First-principles data

Ir2 Pt2 Rh4 W1 [C2/m] was studied in DFT-HSE06, where its calculated bandgap equals 0.0 eV. Ba1 F6 Sn1 [R-3m] was studied in DFT-HSE06, where its calculated bandgap equals 7.6 eV. Within DFT-HSE06, ScAuGe [Pnma] is found to have a calculated bandgap of 0.0 eV. Ir1 P1 Ru1 [F-43m] was studied in DFT-HSE06, where its calculated bandgap equals 0.0 eV. C15H11IO4 [P-1] was studied in DFT-HSE06, where its calculated bandgap equals 3.7 eV. Within DFT-r2SCAN, Ag1 Pd2 Te2 [C2/m] is found to have a calculated bandgap of 0.0 eV. Within DFT-HSE06, ZnZrCl6 [P-31c] is found to have a calculated bandgap of 4.6 eV. Within DFT-HSE06, Hf1 O6 Pt2 [P-31m] is found to have a calculated bandgap of 3.3 eV. KLiPbCl4 [P21/m] was studied in DFT-HSE06, where its calculated bandgap equals 4.9 eV. Within DFT-r2SCAN, Au5 Sr6 [Immm] is found to have a calculated bandgap of 0.0 eV. LiCr2Se4 [P2/m] was studied in DFT-HSE06, where its calculated bandgap equals 0.0 eV. Within DFT-HSE06, Rb3KMg2Sn2 [Pm] is found to have a calculated bandgap of 0.4 eV. Within DFT-HSE06, Cr2 Se4 Ti1 [C2/m] is found to have a calculated bandgap of 0.2 eV. RbY(SeO4)2 [P-3] was studied in DFT-HSE06, where its calculated bandgap equals 6.2 eV. C9H12N2O4 [Cc] was studied in DFT-HSE06, where its calculated bandgap equals 6.1 eV. F5 V1 [Pnma] was studied in DFT-HSE06, where its calculated bandgap equals 4.8 eV.